According to hybrid DFT (HSE06), hexagonal CrSi2 (uniaxial [11-20] strain of +3%) has a calculated band gap E_g of 1.33 eV. Experiment gives unstrained CrSi2 (C40 hexagonal, P6222) a band gap of 0.35 eV (indirect).
According to DFT-PBEsol, BeCu2SnTe4 (space group I-4) (-2.4% strain along [100], no Poisson relaxation) has a calculated band gap E_g of 0.00 eV.
At the DFT-PBEsol level, Ir2AgAuSn8 (space group I4/mmm) ([001], [100] shear strain component = +2.25%) shows a calculated band gap E_g of 0.00 eV.
At the PBEsol+DMFT level, PdPtBr6 (space group R-3) shows a calculated band gap E_g of 0.00 eV.
At the hybrid DFT (HSE06) level, Cd3SeTe2 (space group Imm2) shows a calculated band gap E_g of 1.37 eV.
According to DFT (r2SCAN), Sn5Ge4Si (space group Imm2) (at 6 GPa) has a calculated band gap E_g of 0.00 eV.
According to PBEsol+SOC, V3N (space group P6322) (on the lattice of Co3N) has a calculated band gap E_g of 0.00 eV. As measured, unstrained V3N (phase not stated) has a band gap of 0 eV (metallic, no gap).
At the hybrid DFT (HSE06) level, Hf2WSe2Te4 (space group P3m1) shows a calculated band gap E_g of 0.00 eV.